| crystal | space group | theory | result |
|---|---|---|---|
| CaMgBe2H8 | P-3 | DFT (r2SCAN) | average Ca Bader charge 1.58 e; average Mg Bader charge 1.70 e; average Be Bader charge 1.62 e; average H Bader charge -0.82 e |
| Ba3Rh4Sn4 | I-43m | DFT (r2SCAN) | average Ba Bader charge 1.21 e; average Rh Bader charge -0.80 e; average Sn Bader charge -0.10 e |
| Sr3LaRh8 | R3m | DFT (r2SCAN) | average Sr Bader charge 1.28 e; average La Bader charge 1.44 e; average Rh Bader charge -0.66 e |
| Br$_{3}$ITa | Immm | r²SCAN+rVV10 | average Ta Bader charge 1.88 e; average I Bader charge -0.41 e; average Br Bader charge -0.49 e |
| Ba6RhAu2 | P21/c | DFT (r2SCAN) | average Ba Bader charge 0.86 e; average Rh Bader charge -1.86 e; average Au Bader charge -1.64 e |
| CNb$_{2}$Sn MAX phase | P6$_{3}$/mmc | DFT (r2SCAN) | average Nb Bader charge 1.28 e; average Sn Bader charge -0.67 e; average C Bader charge -1.89 e |
| MgZrN2 | R-3m | DFT (r2SCAN) | average Mg Bader charge 1.72 e; average Zr Bader charge 2.32 e; average N Bader charge -2.02 e |
| NiTa4S8 | P63/mmc | DFT (r2SCAN) | average Ni Bader charge 0.81 e; average Ta Bader charge 1.74 e; average S Bader charge -0.97 e |